Computed values

We ran PBEsol on the Ni$_{Cu}$ defect in orthorhombic Al$_{2}$CuO$_{4}$ [Fddd] (on 1 of 4 sublattice sites) and found that its substitution energy is -0.35 eV. When Sn substituting for Ga (site 4 of 4) in Ga4Al2BP7 [R3m] (1 in 16) is calculated with HSE06 (remark: doubtful: it includes the strain energy of another functional's geometry), the substitution energy is 2.01 eV. We ran LDA on the Ir$_{Pt}$ defect in hexagonal BPt$_{2}$ [P6$_{3}$/mmc] (on 1 of 16 sublattice sites) (remark: doubtful: it includes the strain energy of another functional's geometry) and found that its substitution energy is 0.21 eV. We ran PBEsol on the I$_{S}$ defect in monoclinic Pb$_{7}$S$_{2}$Se$_{5}$ [C2/m] (on 1 of 6 sublattice sites) and found that its substitution energy is 0.37 eV.